Simulation summary

crystal  system  functional  remark  result
bare Mo(110)  surface Mo atom (bonded to 10 Mo, and to C of the adsorbate; level with the adsorbate-free surface's top heavy atom; one of 2 alike) beside the adsorbed product of the step ZnEt2 → ZnEt* + Et*, coverage 0.89 per nm²  r2SCAN on r2SCAN+rVV10 geometries  the product may have lower forms  Bader charge of Mo (ground state) 0.10 e; Bader charge of Mo (with the core hole, counting its charge) -0.33 e
fluorinated m-HfO2(001) with 7.6 bridging F/nm²  Mo atom (bonded to 2 O and 2 Cl, and to O of the surface) of intact adsorbed MoO2Cl2, adsorbed at an areal density of 0.95/nm²  r2SCAN on r2SCAN+rVV10 geometries  one of several forms of this termination; the surface is metastable, as it has a lower form; partly dissociated, with a bond stretched by over 18%; less sure, as electrons probably drifted into a level that the hole pulls down  Bader charge of Mo (with the core hole, counting its charge) 2.28 e; adsorbate's gain of Bader electrons with the core hole (which overstates the charge transfer) 0.40